Relaxed structures from a DFT study of the gas-phase abstraction Co(acac)2 + O → Co(CH3C(O)CHC(CH2)O)(acac) + OH; acac: acetylacetonate

They can include metastable forms and fragments. Learned potentials proposed many of the starting structures.

The products' complex (10 C, 1 Co, 14 H and 5 O atoms, sextet), relaxed in ωB97X-D3(BJ):
30
pbc="F F F"
Co 0.408 0.653 0.425
C -3.437 2.354 1.448
H -3.043 3.065 2.191
H -4.226 2.841 0.861
H -3.856 1.501 2.002
C -2.291 1.868 0.594
O -1.386 1.223 1.183
C -2.286 2.143 -0.8
H -3.121 2.707 -1.216
C -1.287 1.69 -1.686
C -1.439 1.975 -3.073
H -2.3 2.541 -3.434
H -0.682 1.628 -3.779
H 2.255 1.79 1.279
O -0.233 1.016 -1.325
C 3.876 -1.478 -1.026
H 4.628 -0.805 -0.585
H 3.78 -1.208 -2.089
H 4.218 -2.517 -0.94
C 2.548 -1.243 -0.344
O 2.108 -0.057 -0.4
C 1.893 -2.321 0.288
H 2.371 -3.299 0.263
C 0.657 -2.208 0.935
C 0.028 -3.425 1.569
H -0.132 -3.225 2.64
H 0.642 -4.327 1.45
H -0.962 -3.589 1.117
O -0.028 -1.135 1.048
O 1.3 1.846 1.407

The reactants' complex (10 C, 1 Co, 14 H and 5 O atoms, sextet), relaxed in ωB97X-D3(BJ):
30
pbc="F F F"
Co 0.144 0.165 0.452
C -4.006 0.902 0.246
H -4.181 0.535 1.269
H -4.635 1.782 0.057
H -4.287 0.092 -0.445
C -2.538 1.2 0.08
O -1.764 0.196 0.278
C -2.11 2.478 -0.278
H -2.86 3.254 -0.426
C -0.754 2.791 -0.538
C -0.387 4.169 -1.035
H 0.32 4.624 -0.324
H -1.262 4.821 -1.154
H 0.136 4.071 -1.998
O 0.205 1.982 -0.4
C 0.579 -3.948 1.637
H -0.366 -4.352 1.245
H 0.429 -3.748 2.709
H 1.379 -4.69 1.509
C 0.88 -2.645 0.937
O -0.01 -1.754 1.027
C 2.092 -2.497 0.22
H 2.794 -3.329 0.211
C 2.389 -1.368 -0.543
C 3.647 -1.313 -1.371
H 3.375 -1.154 -2.425
H 4.247 -2.228 -1.279
H 4.244 -0.445 -1.053
O 1.647 -0.325 -0.629
O 0.651 0.732 2.02
